First-principles data

Within DD-PBE0 on HSE06 geometries, Hf on Al's site next to Si on Al's site in wurtzite AlN (P63mc) (charge +1, spin 1/2, about C1 symmetry, nucleus: Al with 4 N at 1.86 to 1.89 Å, 3.18 Å from the atom with the most spin) (remark: sensitive to the k-mesh) is found to have a quadrupole coupling constant CQ(²⁷Al) of -2.03 MHz and a Voronoi spin population of the atom of 0.015 electrons.
Within DD-PBE0 on HSE06 geometries, the magnesium–yttrium complex (Mg_Al–Y_Al) in sapphire (aluminium oxide) (charge 0, spin 1/2, about C1 symmetry, nucleus: Al with 6 O at 1.80 to 1.99 Å, 1.97 Å from the atom with the most spin) (remark: the sign means little, as η is near 1) is found to have a quadrupole coupling constant CQ(²⁷Al) of 3.88 MHz.